crystal & case & functional & remark & result \\
\hline
amorphous InGaZnO$_4$ bearing 6.9 OH groups per square nanometer & surface Zn atom (bonded to 3 O, and to O of the adsorbate; 0.8 Å below the adsorbate-free surface's top heavy atom) beside intact adsorbed MoO2Cl2, 0.86 nm⁻² coverage & r2SCAN ΔSCF on r2SCAN+rVV10 geometries & its lab check passed, but had no case like this; one small patch, and a learned potential made the glass; the surface is metastable, as it has a lower form; partly dissociated, with a bond stretched by over 18%; its calibration, in a metal, may not carry over; at best metastable, as a reacted form is lower; a bond of the surface opens & core-level Zn 2p3/2 binding energy (from the vacuum level of the adsorbate-free surface, calibrated to one measured line) 1026.10 eV \\
fluorinated wurtzite ZnO(10-10), with 11.9 F per nm² & surface Zn atom (bonded to 2 O and 2 F; 1.2 Å below the surface's top heavy atom; one of 4 alike) & HSE06 ΔSCF on r2SCAN+rVV10 geometries & its lab check passed, but had no case like this; the surface is metastable, as it has a lower form; its calibration, in a metal, may not carry over & core-level Zn 2p3/2 binding energy (from the vacuum level, calibrated to one measured line) 1028.40 eV \\